Calculated properties

Within HSE06 on r²SCAN geometries, an O atom (neighbours Ga at 1.84 Å (which has 4 O), Zn at 1.99 Å (4 O), Zn at 2.07 Å (5 O), Zn at 2.31 Å (5 O); 2.62 Å from the defect) at interstitial H (charge 0; as H on metal; nearest metals Zn at 1.7 Å, Ga at 2.1 Å, Ga at 2.6 Å, In at 2.9 Å and In at 3.3 Å) in amorphous InGaZnO₄ generated with a cooling rate of 3 K/ps (remark: a learned potential made the glass; the structure isn't a minimum in HSE06; this form is never the stable one in HSE06) is found to have a one-third of the trace of the ¹⁷O hyperfine tensor of -23.3 MHz, a smallest-magnitude principal value of the ¹⁷O hyperfine tensor of -7.5 MHz, a ¹⁷O hyperfine tensor eigenvalue of second-largest magnitude of -7.9 MHz and a largest-magnitude principal value of the ¹⁷O hyperfine tensor of -54.5 MHz.
Within r²SCAN, an O atom (neighbours Ga at 1.89 Å (which has 3 O), Ga at 1.91 Å (4 O), Ga at 2.04 Å (5 O); 2.72 Å from the defect) at an O vacancy holding one H (charge 0; as H on metal; the missing O was bonded to 3 Ga; nearest metals Ga at 1.8 Å, Ga at 2.0 Å, Ga at 2.7 Å, Ga at 3.1 Å and Ga at 3.4 Å) in a-InGaO (In:Ga = 1:5) (remark: not checked against measurements; a learned potential made the glass; this form is never the stable one in HSE06) is found to have a one-third of the trace of the ¹⁷O hyperfine tensor of -92.0 MHz, a smallest-magnitude principal value of the ¹⁷O hyperfine tensor of -80.0 MHz, a ¹⁷O hyperfine tensor eigenvalue of second-largest magnitude of -81.0 MHz and a largest-magnitude principal value of the ¹⁷O hyperfine tensor of -117 MHz.
Within HSE06 on r²SCAN geometries, an O atom (neighbours Ga at 1.91 Å (which has 4 O), Zn at 2.02 Å (3 O), Zn at 2.04 Å (4 O), Zn at 2.10 Å (4 O); 3.43 Å from the defect) at an O vacancy (charge +1; the missing O was bonded to 1 Ga and 2 Zn; nearest metals Zn at 1.7 Å, Zn at 1.8 Å, Ga at 2.5 Å, Zn at 2.7 Å and Zn at 2.8 Å) in a-GaZnO (Ga:Zn = 1:5) (remark: not checked against measurements; a learned potential made the glass; this form is never the stable one in HSE06) is found to have a one-third of the trace of the ¹⁷O hyperfine tensor of -45.9 MHz, a smallest-magnitude principal value of the ¹⁷O hyperfine tensor of -38.0 MHz, a ¹⁷O hyperfine tensor eigenvalue of second-largest magnitude of -38.2 MHz and a largest-magnitude principal value of the ¹⁷O hyperfine tensor of -61.6 MHz.
An O atom (neighbours Ga at 1.90 Å (which has 4 O), Ga at 1.92 Å (4 O), Ga at 1.97 Å (5 O); 2.55 Å from the defect) at an O vacancy (charge +1; the missing O was bonded to 3 Ga; nearest metals Ga at 1.7 Å, Ga at 1.9 Å, Ga at 2.1 Å, Ga at 3.0 Å and Ga at 3.5 Å) in a-Ga₂O₃ was studied in LAK on r²SCAN geometries (remark: not checked against measurements; a learned potential made the glass; this form is never the stable one in HSE06), where its one-third of the trace of the ¹⁷O hyperfine tensor equals -88.0 MHz, its smallest-magnitude principal value of the ¹⁷O hyperfine tensor equals -79.0 MHz, its ¹⁷O hyperfine tensor eigenvalue of second-largest magnitude equals -80.0 MHz and its largest-magnitude principal value of the ¹⁷O hyperfine tensor equals -105 MHz.
An O atom (neighbours Ga at 1.83 Å (which has 3 O), Zn at 1.94 Å (4 O), Ga at 1.99 Å (5 O); 5.79 Å from the defect) at an O vacancy holding one H (charge 0; as H on metal; the missing O was bonded to 2 Ga and 1 Zn; nearest metals Zn at 1.9 Å, Ga at 1.9 Å, Ga at 2.3 Å, Zn at 3.3 Å and Ga at 3.3 Å) in amorphous Ga-Zn oxide (Ga:Zn = 1:1) was studied in LAK on r²SCAN geometries (remark: not checked against measurements; a learned potential made the glass; this form is never the stable one in HSE06), where its one-third of the trace of the ¹⁷O hyperfine tensor equals -35.6 MHz, its smallest-magnitude principal value of the ¹⁷O hyperfine tensor equals -18.8 MHz, its ¹⁷O hyperfine tensor eigenvalue of second-largest magnitude equals -19.3 MHz and its largest-magnitude principal value of the ¹⁷O hyperfine tensor equals -68.8 MHz.
An O atom (neighbours Ga at 1.85 Å (which has 3 O), Ga at 1.85 Å (4 O), Ga at 1.92 Å (5 O); 2.95 Å from the defect) at an O vacancy (charge +1; the missing O was bonded to 1 In and 2 Ga; nearest metals Ga at 1.7 Å, Ga at 2.2 Å, In at 2.5 Å, Ga at 3.1 Å and Ga at 3.4 Å) in amorphous mixed oxide of indium, gallium and zinc in the atomic proportions 1:4:1 was studied in r²SCAN (remark: not checked against measurements; a learned potential made the glass; this form is never the stable one in HSE06), where its one-third of the trace of the ¹⁷O hyperfine tensor equals -70.3 MHz, its smallest-magnitude principal value of the ¹⁷O hyperfine tensor equals -58.5 MHz, its ¹⁷O hyperfine tensor eigenvalue of second-largest magnitude equals -58.9 MHz and its largest-magnitude principal value of the ¹⁷O hyperfine tensor equals -93.5 MHz.
An O atom (neighbours Ga at 1.85 Å (which has 5 O), In at 2.12 Å (5 O), In at 2.12 Å (4 O); 3.27 Å from the defect) at an O vacancy (charge +1; the missing O was bonded to 3 In and 1 Zn; nearest metals In at 1.9 Å, In at 2.1 Å, In at 2.7 Å, Zn at 2.7 Å and In at 3.6 Å) in amorphous In-Ga-Zn oxide (In:Ga:Zn = 5:1:3) was studied in LAK on r²SCAN geometries (remark: not checked against measurements; a learned potential made the glass; it may ionize in a larger cell; this form is never the stable one in HSE06), where its one-third of the trace of the ¹⁷O hyperfine tensor equals -39.2 MHz, its smallest-magnitude principal value of the ¹⁷O hyperfine tensor equals -29.2 MHz, its ¹⁷O hyperfine tensor eigenvalue of second-largest magnitude equals -29.4 MHz and its largest-magnitude principal value of the ¹⁷O hyperfine tensor equals -58.8 MHz.
An O atom (neighbours Zn at 1.94 Å (which has 4 O), Zn at 1.95 Å (4 O), Zn at 2.02 Å (4 O), In at 2.30 Å (4 O); 3.5 Å from the defect) at an O vacancy (charge +1; the missing O was bonded to 1 In and 3 Zn; nearest metals In at 2.2 Å, Zn at 2.4 Å, Zn at 2.5 Å, Zn at 2.6 Å and Zn at 3.3 Å) in a-InZnO (In:Zn = 1:2) was studied in LAK on r²SCAN geometries (remark: not checked against measurements; a learned potential made the glass; the structure isn't a minimum in HSE06; it may ionize in a larger cell; this form is never the stable one in HSE06), where its one-third of the trace of the ¹⁷O hyperfine tensor equals -66.8 MHz, its smallest-magnitude principal value of the ¹⁷O hyperfine tensor equals -55.0 MHz, its ¹⁷O hyperfine tensor eigenvalue of second-largest magnitude equals -55.1 MHz and its largest-magnitude principal value of the ¹⁷O hyperfine tensor equals -90.3 MHz.
An O atom (neighbours Ga at 1.85 Å (which has 3 O), Zn at 1.91 Å (5 O), Ga at 2.15 Å (5 O), In at 2.28 Å (6 O); 3.18 Å from the defect) at an O vacancy holding one H (charge 0; as H on metal; the missing O was bonded to 2 Ga and 1 Zn; nearest metals Ga at 1.8 Å, Ga at 1.9 Å, Zn at 2.6 Å, Ga at 3.5 Å and Zn at 3.6 Å) in amorphous mixed oxide of indium, gallium and zinc in the atomic proportions 1:3:2 was studied in HSE06 on r²SCAN geometries (remark: not checked against measurements; a learned potential made the glass; this form is never the stable one in HSE06), where its one-third of the trace of the ¹⁷O hyperfine tensor equals -49.1 MHz, its smallest-magnitude principal value of the ¹⁷O hyperfine tensor equals -38.9 MHz, its ¹⁷O hyperfine tensor eigenvalue of second-largest magnitude equals -39.4 MHz and its largest-magnitude principal value of the ¹⁷O hyperfine tensor equals -69.0 MHz.
Within LAK on r²SCAN geometries, an O atom (neighbours Ga at 1.80 Å (which has 3 O), In at 2.15 Å (5 O), In at 2.25 Å (6 O); 2.72 Å from the defect) at an O vacancy holding one H (charge 0; as H on metal; the missing O was bonded to 1 In, 1 Ga and 1 Zn; nearest metals In at 2.0 Å, Zn at 2.1 Å, Ga at 2.5 Å, Ga at 3.2 Å and Zn at 3.5 Å) in amorphous mixed oxide of indium, gallium and zinc in the atomic proportions 1:2:1 (remark: not checked against measurements; a learned potential made the glass; this form is never the stable one in HSE06) is found to have a one-third of the trace of the ¹⁷O hyperfine tensor of -50.0 MHz, a smallest-magnitude principal value of the ¹⁷O hyperfine tensor of -34.4 MHz, a ¹⁷O hyperfine tensor eigenvalue of second-largest magnitude of -35.0 MHz and a largest-magnitude principal value of the ¹⁷O hyperfine tensor of -80.7 MHz.
Within HSE06 on r²SCAN geometries, an O atom (neighbours Zn at 1.90 Å (which has 3 O), Zn at 1.95 Å (4 O), In at 2.08 Å (5 O); 2.34 Å from the defect) at interstitial H (charge 0; as H on metal; nearest metals Zn at 1.7 Å, Zn at 1.9 Å, In at 2.1 Å, In at 2.7 Å and Zn at 3.1 Å) in a-InZnO (In:Zn = 1:3) (remark: a learned potential made the glass; the structure isn't a minimum in HSE06; this form is never the stable one in HSE06) is found to have a one-third of the trace of the ¹⁷O hyperfine tensor of -26.0 MHz, a smallest-magnitude principal value of the ¹⁷O hyperfine tensor of -6.9 MHz, a ¹⁷O hyperfine tensor eigenvalue of second-largest magnitude of -7.4 MHz and a largest-magnitude principal value of the ¹⁷O hyperfine tensor of -63.6 MHz.
An O atom (neighbours Ga at 1.91 Å (which has 4 O), Zn at 2.00 Å (4 O), In at 2.20 Å (6 O), In at 2.30 Å (4 O); 3.32 Å from the defect) at an O vacancy holding one H (charge 0; as H on metal; the missing O was bonded to 2 In and 2 Zn; nearest metals In at 1.9 Å, Zn at 2.0 Å, Zn at 2.2 Å, In at 2.7 Å and Zn at 3.5 Å) in amorphous mixed oxide of indium, gallium and zinc in the atomic proportions 1:1:2 was studied in LAK on r²SCAN geometries (remark: not checked against measurements; a learned potential made the glass; this form is never the stable one in HSE06), where its one-third of the trace of the ¹⁷O hyperfine tensor equals -48.2 MHz, its smallest-magnitude principal value of the ¹⁷O hyperfine tensor equals -40.7 MHz, its ¹⁷O hyperfine tensor eigenvalue of second-largest magnitude equals -40.7 MHz and its largest-magnitude principal value of the ¹⁷O hyperfine tensor equals -63.2 MHz.